Task: estimate the transition-state theory on r2SCAN+rVV10 result for the reaction O-[C4H12NSi]* + HfCp(OMe)3 → O-Hf(C5H5)(OMe)2* + [C4H12NSi]OMe (HfCp(OMe)3 = (cyclopentadienyl)trimethoxohafnium) at a full inhibitor layer of bis(dimethylamino)dimethylsilane (bound by SiMe2(NMe2)2 + H* → SiC4H12N* + C2H7N; 1.7 per nm²) on OH-terminated amorphous HfO2 (6.7 OH nm⁻²) (cell footprint 1.19 nm², gas pressure set to 10 Pa) (remark: not checked against measurements; a higher saddle may lie on the way; no saddle was found; one patch of a glass that a learned potential made; the products lie above the transition state; with estimated vibrations).
Answer: log10(r_net / s⁻¹) per site at 150 °C, competing reactions neglected -6.0, log10(r_net / s⁻¹) per site at 250 °C, competing reactions neglected -6.0 and log10(r_net / s⁻¹) per site at 350 °C, competing reactions neglected -6.0

Task: estimate the transition-state theory on HSE06-D3(BJ)//r2SCAN+rVV10 result for the reaction O-H* + Ni(dmap)2 → O-Ni(dmap)* + Hdmap (Ni(dmap)2 = bis(1-dimethylamino-2-propoxo)nickel) on OH-terminated amorphous SiO2 (4.1 OH nm⁻²) (cell footprint 1.45 nm², gas pressure set to 10 Pa) (remark: not checked against measurements; one patch of a glass that a learned potential made; the slab has a lower form; with estimated vibrations).
Answer: −kB d ln k_des/d(1/T) of the gaseous product at 250 °C 1.24 eV and log10 of the desorption rate constant of the gaseous product in s⁻¹ at 250 °C 7.9

Q: What does transition-state theory on rev-vdW-DF2//r2SCAN+rVV10 give for Mo(CO)6 adsorbed on a full inhibitor layer of butanal (bound by butanal → C4H7O* + ½ H2; 5.6 per nm²), less one molecule per cell, on clean TiN(100) surface (cell footprint 1.78 nm², gas pressure set to 10 Pa) (remark: not checked against measurements; with estimated vibrations)?
A: The log10 of the equilibrium site occupancy (fraction of sites) by the intact molecule at 250 °C, neglecting reactions is -10.1.

Task: estimate the transition-state theory on r2SCAN+rVV10 result for the reaction MoCp2H2 → C10H11Mo* + H* (by C-H scission; MoCp2H2 = bis(cyclopentadienyl)dihydridomolybdenum) at a full inhibitor layer of aniline (bound by aniline → C6H6N* + ½ H2; 2.7 per nm²) on bare W(110) (1.48 nm² cell, gas at 10 Pa) (remark: not checked against measurements; an unconfirmed saddle; the inhibitors move aside, over an unknown barrier; with estimated vibrations).
Answer: log10 of the pre-exponential factor for the reaction from the adsorbed state in s⁻¹ at 250 °C 12.2 and log10 of the surface reaction rate constant relative to the adsorbed state, k in s⁻¹, T = 250 °C 1.5

Q: What does r2SCAN+rVV10 give for the reaction Si2Cl6 → Si2Cl5* + Cl* at a full inhibitor layer of aniline (bound by aniline → C6H6N* + ½ H2; 5.4 per nm²), less one molecule per cell, on clean (111) facet of Cu (1.48 nm² supercell) (remark: not checked against measurements; an unconfirmed saddle; the inhibitors move aside, over an unknown barrier)?
A: The saddle-point energy relative to the isolated reactants is 1.86 eV, the barrier height measured from the adsorbed state is 2.30 eV and the increase in TS energy caused by the inhibitor, relative to the uninhibited surface, each at its best site is 1.87 eV.

Q: What does r2SCAN+rVV10 give for the reaction Ru(EtCp)2 → Ru(EtCp)* + EtCp* (Ru(EtCp)2 = bis(ethylcyclopentadienyl)ruthenium) at a full inhibitor layer of aniline (bound by aniline → C6H6N* + ½ H2; 3.3 per nm²) on bare Ru(10-10) (0.92 nm² cell) (remark: not checked against measurements; crowded by its periodic images; from a constrained structure, not a true saddle; r2SCAN+rVV10's magnetism here may be an artefact; the inhibitors move aside, over an unknown barrier)?
A: The barrier height measured from the adsorbed state is 5.85 eV.